DFT results

Q: What does DFT (r2SCAN) give for Al4 Mn1 Ru3 (No. 139)?
A: The fractional change in magnetic moment per fractional change in volume is 0.72 and the bulk modulus is 185 GPa.

Q: What does DFT (r2SCAN) give for Co1 Fe2 (No. 65)?
A: The fractional change in magnetic moment per fractional change in volume is 0.49 and the bulk modulus is 193 GPa.

Q: What does r2SCAN+rVV10 give for Br4 Ga5 La10 (No. 140)?
A: The fractional change in magnetic moment per fractional change in volume is 3.55 and the bulk modulus is 47.0 GPa.

Q: What does DFT (r2SCAN) give for VFeB (P-62m)?
A: The fractional change in magnetic moment per fractional change in volume is 3.86 and the bulk modulus is 248 GPa.

Q: What does DFT (r2SCAN) give for Mn3 S8 Zr3 (No. 166)?
A: The fractional change in magnetic moment per fractional change in volume is 0.46 and the bulk modulus is 77.9 GPa.

Q: What does DFT (r2SCAN) give for Al2 Sb1 Y5 (No. 140)?
A: The fractional change in magnetic moment per fractional change in volume is 2.93 and the bulk modulus is 56.6 GPa.

Q: What does DFT (r2SCAN) give for Ge2 Mn2 Pr1 (No. 139) (remark: 4f moments left out)?
A: The fractional change in magnetic moment per fractional change in volume is 0.58 and the bulk modulus is 81.2 GPa.

Task: estimate the DFT (r2SCAN) result for Ir1 Si2 V2 (No. 127).
Answer: fractional change in magnetic moment per fractional change in volume 2.73 and bulk modulus 177 GPa